Formula; Symmetry; experiment; Theory; Theoretical VBM–CBM gap [eV]
corundum-type indium oxide; No. 167; optical gap 3.7 eV (corundum (α)); HISS; 3.78